First-principles data

Formula; Space group; Method; Theoretical E_gap [eV]
IrRhSr; Imma, #74; r2SCAN; 0.00